{"compound": "BN", "system": "primary knock-on nitrogen atom, hexagonal BN structure, bonded to 3 B, 192-atom cell at 0 K, at r2SCAN+rVV10's lattice, kicked along [0 -1 1 0.32], 63° from pointing at a bonded neighbour, on a line that passes 1.2 Å from the B atom 2.6 Å ahead, one trajectory after a recoil of 24.8 eV", "method": "HSE06 on r²SCAN geometries", "remark": "not checked against measurements", "maximum potential energy along the trajectory relative to the perfect crystal [eV]": 20.55}
{"compound": "a-In–Ga–Zn–O with cation ratio In:Ga:Zn = 2:3:1", "system": "Ga atom (bonded to 4 O; 3.62 Å from the defect) at an O vacancy holding one H (charge +1; as H on metal; the missing O was bonded to 3 In and 1 Ga; nearest metals In at 2.3 Å, In at 2.4 Å, Ga at 2.4 Å, In at 2.5 Å and Ga at 2.8 Å)", "method": "r2SCAN", "remark": "such values missed their lab check; a learned potential made the glass", "⁷¹Ga QCC (C_Q) [MHz]": 15.3, "asymmetry parameter η of the electric field gradient tensor": 0.50}
{"compound": "second transition state in the aqueous cleavage of the Si-O bond of Si(CH3)2(OH)-OSi(OH)3 (a cluster model of a low-k organosilicate) by HF with HCl", "system": "3 further explicit waters, etchant at 1 mol/L, its parts already together, associative path; at this point: Si-O breaks and 2 H transfers", "method": "ωB97M-V/SMD//B3LYP-D4", "Si(central)–O(leaving) Wiberg index": 0.35, "partial charge on the central Si from IAO population analysis [e]": 1.72, "leaving O atom charge (IAO) [e]": -0.93}
{"compound": "adsorbed SiH3SiH2SiH2 on tetragonal MoSi2(112) (Si termination, 8.1 Cl/nm² preadsorbed)", "system": "1.24 nm² cell", "method": "RPBE//rev-vdW-DF2", "remark": "the same calculation in rev-vdW-DF2 missed its lab check on clean surfaces; the surface itself rearranges; the layer rearranges into a higher form than its reference, and a lower one may exist; the layer has a lower arrangement that the search missed; may include a further rebuilding of the surface", "formation energy w.r.t. SiH4(g) + H2(g) [eV]": 1.69, "ΔΔE_ads vs. clean surface (positive = weaker binding) [eV]": 1.88}